AgCd2AlO4 (I-42m), (100) surface, 5.1 Å film | HSE06 hybrid DFT | ionization energy: 7.03 eV
YTaIr2Sb2 (Pmn21), (100) surface, 11.2 Å film | HSE06 hybrid DFT | ionization energy: 4.15 eV
Sb2SSeTe (Cm), sheet, 2 layers | r²SCAN+D4 (remark: doubtful) | ionization energy: 5.51 eV
AmOCl (P4/nmm), (100) surface, 5.9 Å film | HSEsol | ionization energy: 5.19 eV
Al₂GaN₃(1 0 0) (C2/m), thickness t = 6.2 Å | HSE06 hybrid DFT | ionization energy: 5.24 eV
In4Se3S, Ga substituting for In (site 1 of 4) in a sheet, 25% Ga | r²SCAN+D4 (remark: doubtful) | ionization energy: 6.24 eV
Al₃Ga₂P₅(1 0 0) (C2), thickness t = 8.6 Å | HSE06 hybrid DFT | ionization energy: 5.63 eV
CdS₄Zn₃(1 0 0) (Pmn2₁), thickness t = 9.6 Å | MS0 | ionization energy: 6.25 eV